DFT results

rev-vdW-DF2 predicts that the reaction Ni(dmap)* → Ni(CH3N(CH3)CHCH(CH3)O)* + H* on Si-terminated NiSi2(111) (dmap: 1-dimethylamino-2-propoxide) (remark: this method puts whole depositions too far uphill) has a reaction energy (each species adsorbed separately) of 0.45 eV.

r2SCAN ΔSCF on r2SCAN+rVV10 geometries gives a C atom (in C6H15O3Ti; bonded to H, O and 2 C; one of 2 alike) of the adsorbed product of the step O-Ti(OiPr)3* + H2O → O-Ti(OH)(OiPr)2* + iPrOH (earlier: Ti(OiPr)4 binds at O-H and loses OiPr as iPrOH) on anatase TiO2(001) hydroxylated to 4.7 terminal OH groups/nm² (coverage 0.78 per nm²) (remark: its lab check passed, but had no case like this; the real surface's full reconstruction is left out; the product may have lower forms) a core-level C 1s binding energy (from the vacuum level of the adsorbate-free surface, calibrated to one measured line) of 291.55 eV.

r2SCAN gives Cu on Os's site in Os (P63/mmc) a Bader charge of Cu of 0.21 e, a magnetic moment of Cu of 0.0 μB, a relaxation volume of -1.5 Å³ and a shortest Cu-Os distance of 2.68 Å.

r2SCAN gives a Ga atom (bonded to 4 O; 3.23 Å from the defect) at interstitial H (charge +1; as a hydroxyl; nearest metals Zn at 2.4 Å, In at 2.6 Å, In at 2.9 Å, In at 3.1 Å and Ga at 3.2 Å) in a-InGaZnO4 (low density, 5.24 g/cc) (remark: such values missed their lab check; a learned potential made the glass) a quadrupole coupling C_Q of ⁷¹Ga of 13.4 MHz and a field-gradient asymmetry η of 0.30.

HISS predicts that Nb on Hf's site next to a vacancy of O in monoclinic HfO2 (P21/c) (on the O site with 3 Hf neighbours at a mean 2.08 Å, net spin 1 μB at charge +2 and 0 μB at charge +1) (remark: this method missed its lab check) has a transition level above valence band (+2/+1) of 4.21 eV and a transition level below conduction band (+2/+1) of 2.36 eV.

r2SCAN+rVV10 gives the perovskite modification of SrTiO3 ((001) film clamped to the lattice of CaRuO3, space group I4cm, pseudocubic axes a ≤ b) (remark: not checked against measurements; the cell is polar, so this may be a frozen ferroelectric's response; omits the quantum motion that keeps real SrTiO3 non-polar) an ionic polarization from formal charges of 16.0 μC/cm².

r2SCAN+rVV10 predicts that the reaction Si-H + H2 → Si-H + H2 of one molecule with one Si-H bond in hydrogenated amorphous silicon carbide (a-SiC:H, 42 at.% H, Si40C44H60 cell) (at one 1.48 Å bond picked as typical, with the attacked Si bonded to H at 1.48, C at 1.85, C at 1.87 and C at 1.89 Å, and the leaving H to 1 Si, before the molecule comes) (remark: the glass is a bond-switching model) has a Bader charge of the attacked Si of 2.75 e and a Bader charge of the leaving H of -0.66 e.

r2SCAN-D4//ωB97X-D3(BJ) predicts that the gas-phase dissociation HfF3(NH3) → HfF3 + NH3 (remark: not checked against measurements) has a bond dissociation energy at 0 K of 0.91 eV.